- FeVO3(OH) (#9): a test of r²SCAN+U's magnetic order (no splitting calculated) mean AM spin splitting at the HSE06 level 0.000 eV
- RbV2Se2F (P4/mmm): a test of r²SCAN's magnetic order (no splitting calculated) mean AM spin splitting at the HSE06 level 0.000 eV
- NaCuFe2Se3S (#8): a study of an altermagnet's splitting in HSE06 (with r²SCAN's k-mesh correction) (remark: from a coarse k-mesh) mean AM spin splitting at the HSE06 level 0.088 eV
- Mn2InO4 (#74): a study of an altermagnet's splitting in HSE06 (with r²SCAN+rVV10's k-mesh correction) mean AM spin splitting at the HSE06 level 0.067 eV
- MnThTe3 (#63): a test of r²SCAN+rVV10's magnetic order (no splitting calculated) mean AM spin splitting at the HSE06 level 0.000 eV
- CuNiF4 (#109): a study of an altermagnet's splitting in HSE06 (with r²SCAN+U's k-mesh correction) (remark: from a coarse k-mesh) mean AM spin splitting at the HSE06 level 0.036 eV
- Mg3FeO4 (#12): a test of r²SCAN+U's magnetic order (no splitting calculated) mean AM spin splitting at the HSE06 level 0.000 eV
- NaBeFeO3 (#9): a test of r²SCAN+U's magnetic order (no splitting calculated) mean AM spin splitting at the HSE06 level 0.000 eV
- RbRu2O4F3 (#5): a study of an altermagnet's splitting in HSE06 (with r²SCAN+rVV10's k-mesh correction) mean AM spin splitting at the HSE06 level 0.150 eV
- Ba2SmMoO6 (C2/m): a test of r²SCAN+U's magnetic order (no splitting calculated) mean AM spin splitting at the HSE06 level 0.000 eV
- CoBrCl (Pna21): a study of an altermagnet's splitting in HSE06 (with r²SCAN+U+rVV10's k-mesh correction) mean AM spin splitting at the HSE06 level 0.027 eV
- Cu2CrO5 (#88): a study of an altermagnet's splitting in HSE06 (with r²SCAN+U's k-mesh correction) mean AM spin splitting at the HSE06 level 0.106 eV
- PbCuNiF6 (P21): a study of an altermagnet's splitting in HSE06 (with r²SCAN's k-mesh correction) (remark: from a coarse k-mesh) mean AM spin splitting at the HSE06 level 0.025 eV
- LiAgCoF6 (#102): a study of an altermagnet's splitting in HSE06 (with r²SCAN's k-mesh correction) (remark: from a coarse k-mesh) mean AM spin splitting at the HSE06 level 0.050 eV
- Rb2ZnMn2S4 (#134): a study of an altermagnet's splitting in HSE06 (with r²SCAN's k-mesh correction) mean AM spin splitting at the HSE06 level 0.091 eV
- wurtzite MnTe (P63mc): a test of r²SCAN+rVV10's magnetic order (no splitting calculated) mean AM spin splitting at the HSE06 level 0.000 eV
- MnTl2SnPo4 (#121): a test of r²SCAN+rVV10's magnetic order (no splitting calculated) mean AM spin splitting at the HSE06 level 0.000 eV
- SrCo(AsO4)(OH) (#19): a study of an altermagnet's splitting in HSE06 (with r²SCAN+U's k-mesh correction) (remark: from a coarse k-mesh) mean AM spin splitting at the HSE06 level 0.006 eV
- K2CuNiCl6 (P21/c): a study of an altermagnet's splitting in HSE06 (with r²SCAN+rVV10's k-mesh correction) (remark: from a coarse k-mesh) mean AM spin splitting at the HSE06 level 0.031 eV
- NiSnF4 (Fdd2): a study of an altermagnet's splitting in HSE06 (with r²SCAN+U's k-mesh correction) mean AM spin splitting at the HSE06 level 0.043 eV
- SrMgMn2O4 (#121): a test of r²SCAN's magnetic order (no splitting calculated) mean AM spin splitting at the HSE06 level 0.000 eV
- NaPrMn2Se4 (#74): a test of r²SCAN's magnetic order (no splitting calculated) mean AM spin splitting at the HSE06 level 0.000 eV
- KCrBr3 (Cc): a study of an altermagnet's splitting in HSE06 (with r²SCAN+rVV10's k-mesh correction) mean AM spin splitting at the HSE06 level 0.067 eV
- Mn2CrBrCl5 (Cm): a test of r²SCAN+U+rVV10's magnetic order (no splitting calculated) mean AM spin splitting at the HSE06 level 0.000 eV